First-principles data

formula	space group	method	remark	density of electronic states g(E) within roughly 0.2 eV on either side of the Fermi level [states/eV per atom]	largest single-site spin moment (m_max) [μ_B]
RhPd3	Pmmn, no. 59	DFT-r2SCAN	doubtful: the run may have ended in a false, metastable or unconverged electronic or spin state	2.176	0.000